DFT results

| Compound | Case | Method | Work function φ [eV] |
|---|---|---|---|
| orthorhombic dinickel germanide(001) | 7.3 Å thick layer | LDA | 4.65 |